Simulation summary

crystal, space group, system, theory, QTAIM atomic charge q(Pd) [e], atomic magnetic moment of palladium [μB], defect relaxation volume [Å^3], nearest Pd–N separation [Å], nearest Pd–Nb separation [Å]
Nb2N, P-31m, Pd on Nb's site, r2SCAN, -0.56, 0, 0.4, 2.29, 2.77